Simulation summary

According to LDA, the (100) surface of monoclinic CoGe (C2/m) (11.3 Å film) has a work function of 4.79 eV.
According to PBEsol, tetragonal HfCo<sub>2</sub>Si<sub>2</sub> (100) (No. 139) (3.7 Å film) has a work function of 4.76 eV.